## 2H-molybdenum diselenide, Mo-site Bi
DD-RSH-CAM results
nearest-neighbour Bi–Se distance, charge state -2: 2.75 Å
off-center distance of the Bi dopant, charge state -2: 0.16 Å